Simulation summary

Calculations on ZrHfCN (Pmn21) with DFT-PBE yield an electronic density of states near the Fermi level (within about 0.2 eV) of 0.345 states/eV per atom, a Hill shear modulus of 146.6 GPa and a Young's modulus (Voigt–Reuss–Hill average) of 363.8 GPa.

Calculations on a sheet of BiPTa2O4S4 (Cm) (1 layer) with DFT-PBE (remark: doubtful) yield an ionization potential (IP) of 6.32 eV.